Computed values

Crystal	Space group	Case	Functional	Result	experiment
Y₃Rh₂IrSn₃	No. 189	-	DFT-r2SCAN	crystal density 8.93 g cm⁻³; formation energy with respect to competing phases 10 meV/atom; crystal binding energy relative to isolated atoms 5.39 eV/atom; total DOS at the Fermi energy 0.94 per eV per atom	-
BaCu8P4	I4/m	-	DFT-r2SCAN	crystal density 6.48 g cm⁻³; formation energy with respect to competing phases -33 meV/atom; crystal binding energy relative to isolated atoms 3.95 eV/atom; total DOS at the Fermi energy 0.29 per eV per atom	-
Co(OH)2	C2/m	-	r2SCAN+U	crystal density 3.82 g cm⁻³	Co(OH)2 (β, C6 type, P-3m1): density 3.81 g/cm³
(SBrF₂)(BF₄)	No. 2	-	r2SCAN+D4	crystal density 2.66 g cm⁻³; formation energy with respect to competing phases 31 meV/atom	-
Lu₃Cu₃Sb₄	No. 220	-	DFT-r2SCAN	crystal density 9.48 g cm⁻³; formation energy with respect to competing phases 18 meV/atom; crystal binding energy relative to isolated atoms 4.19 eV/atom	-
CdThF₆	No. 11	-	DFT-r2SCAN	crystal density 7.29 g cm⁻³; formation energy with respect to competing phases 3 meV/atom; crystal binding energy relative to isolated atoms 5.24 eV/atom	-
Rb₂MnF₅	No. 123	-	r2SCAN+U	crystal density 3.52 g cm⁻³	-
Ga₂SnBi₂	No. 166	-	DFT-r2SCAN	crystal density 6.83 g cm⁻³; formation energy with respect to competing phases 19 meV/atom; crystal binding energy relative to isolated atoms 2.70 eV/atom; total DOS at the Fermi energy 0.12 per eV per atom	-
Cd3GaSb3	P-6m2	-	r2SCAN+rVV10	crystal density 6.51 g cm⁻³; formation energy with respect to competing phases 246 meV/atom; crystal binding energy relative to isolated atoms 2.06 eV/atom; total DOS at the Fermi energy 0.43 per eV per atom	-
cadmium tin diarsenide (CdSnAs₂)	No. 115	-	DFT-r2SCAN	crystal density 5.58 g cm⁻³; formation energy with respect to competing phases 24 meV/atom; crystal binding energy relative to isolated atoms 2.69 eV/atom; total DOS at the Fermi energy 0.01 per eV per atom	CdSnAs2 (chalcopyrite, I-42d): density 5.72 g/cm³
Cu3Au-type HfRh₃	-	NM calculation	DFT-r2SCAN	crystal density 13.47 g cm⁻³; crystal binding energy relative to isolated atoms 6.45 eV/atom; total DOS at the Fermi energy 0.802 per eV per atom	-
Ta₃W₂Ni₂Os	No. 99	-	DFT-PBE	crystal density 16.49 g cm⁻³; formation energy with respect to competing phases 39 meV/atom; crystal binding energy relative to isolated atoms 7.63 eV/atom; total DOS at the Fermi energy 0.45 per eV per atom	-